DFT results

crystal, symmetry, system, functional, result
CeOs3B2, P6/mmm, compare: mixture, PBE, volume per atom (PBE) 13.59 Å3/atom; energy of formation calculated with the PBE functional -0.358 eV/atom
KGaO2, Cmce, -, r2SCAN, net spin moment 0.0 μB/atom